PBEsol run on GaMg2AgSe4 (space group Pmn21) finished: heat of formation = -0.8 eV per atom
GFN1-xTB (tight binding) run on PbSnGe2Si16 (space group Pm) finished: cell volume per atom = 23 A^3/atom
r2SCAN run on C15 BiAu2 finished: unit-cell parameter a = 8.030 Å; vs observed: a = 7.96 Å (C15 (Cu2Mg type), diffraction)
revPBE run on W4TiHf (space group F-43m), niobium incorporated on the tungsten sublattice (Nb_W), 6.25% Nb doping finished: N(E) within ~0.4 eV of E_F = 0.514 states/eV per atom
vdW-DF-cx run on Zr2HfN3 (space group Immm), (001) surface plane, 4.8 Å slab finished: vacuum work function = 2.7 eV
PET-OMat-S (machine-learned potential) run on PZT 50/50 (space group P4mm), neutral titanium self-interstitial (Ti_i), pure-element reservoirs, 30-atom supercell finished: defect formation energy = 1.9 eV
PBE run on InAlB4N6 (space group Cm) (remark: doubtful) finished: hole effective mass (harmonic mean over directions) = 1.069 m0
r²SCAN+D3(BJ) run on vacancy-ordered double perovskite Cs2PbCl6 (space group Fm-3m), (111) surface, 12.5 Å film (remark: doubtful: it includes the strain energy of another functional's geometry) finished: surface energy per unit area = 0.1 J/m²